Within r²SCAN, Au at the Te position in α-TeO2 [P41212] (on 1 of 8 sublattice sites) is found to have a substitution energy of 4.26 eV.
Within optPBE-vdW, Al substituting for Mg (12-fold site) in SrMg6Zn4 [P-6m2] (1 in 18) (remark: doubtful: it includes the strain energy of another functional's geometry) is found to have a substitution energy of 0.00 eV.